First-principles data

Task: estimate the r²SCAN result for LiClO4·H2O [P1].
Answer: r2SCAN-calculated ε_inf 2.04

Q: What does r²SCAN give for Ta4Ba2Se5S3 [Cm]?
A: The r2SCAN-calculated ε_inf is 11.48.

Task: estimate the r²SCAN result for Nb3TiO6 [R-3].
Answer: r2SCAN-calculated ε_inf 9.38

Q: What does r²SCAN give for antifluorite SnK2Cl6?
A: The r2SCAN-calculated ε_inf is 2.83.